crystal & symmetry & method & computed minimum vertical band gap in the presence of SOC [eV] \\
\hline
NiPtSn2Zr2 & Pm & r2SCAN meta-GGA & 0.59 \\
C3H7ClOSn & P21/c & r2SCAN+rVV10 & 3.43 \\
Tl3NbSe3S & R3m & r2SCAN+rVV10 & 1.95 \\
AlK2RbSb2 & Ibam & r2SCAN+rVV10 & 1.03 \\
RbPbTaO4 & P21/m & r2SCAN meta-GGA & 3.89 \\
AgF6PbTl & P42nm & r2SCAN meta-GGA & 2.02 \\
Cl10Nb2OPo4 & P-1 & r2SCAN+rVV10 & 1.04 \\
Cl6CuInPb & P-31c & r2SCAN+rVV10 & 1.04 \\
NaAgHg2Cl6 & C2/c & r2SCAN+rVV10 & 1.75 \\
Ag3SbSe4 & Pmn21 & r2SCAN+rVV10 & 0.33 \\
CaO10P2Sn2 & Fddd & r2SCAN meta-GGA & 3.38 \\
AsSbSnSr2 & P21/m & r2SCAN+rVV10 & 0.82 \\
Na2SrPbBr6 & R3 & r2SCAN+rVV10 & 3.55 \\
FeMnSiTa & F-43m & r2SCAN meta-GGA & 0.69 \\
Bi2CuNbO6 & P21/c & r2SCAN meta-GGA & 1.22 \\
Ca3ScTa3N8 & R-3m & r2SCAN meta-GGA & 0.10 \\
Br2F2PbSr & P4mm & r2SCAN meta-GGA & 3.33 \\
ClCsHI & Pm & r2SCAN+rVV10 & 4.12 \\
Cs3Rb2TlBr6 & C2/m & r2SCAN+rVV10 & 3.92 \\
O3TeZn & Pnma & r2SCAN meta-GGA & 3.49 \\
NaO10Te4Y & P42/nbc & r2SCAN meta-GGA & 3.70 \\
BeHf2N4Sr & Cmcm & r2SCAN meta-GGA & 1.25 \\
AsHgS2 & C2 & r2SCAN+rVV10 & 1.79 \\
Ag2IO6Y & R-3 & r2SCAN meta-GGA & 1.74 \\
La2O13Th5 & R3m & r2SCAN meta-GGA & 3.03 \\
CuLaMgTe3 & P21/m & r2SCAN+rVV10 & 0.68 \\
H6IrNa3 & Pnma & r2SCAN meta-GGA & 3.34 \\
Cs2I6IrTl & Fm-3m & r2SCAN+rVV10 & 1.26 \\
Ca2SnSrTe4 & P2/m & r2SCAN+rVV10 & 1.93 \\
KLi2SbI6 & R-3 & r2SCAN+rVV10 & 2.64 \\
BiGaO2S & P4mm & r2SCAN meta-GGA & 2.59 \\
BiCaFS2 & P4/nmm & r2SCAN+rVV10 & 0.37 \\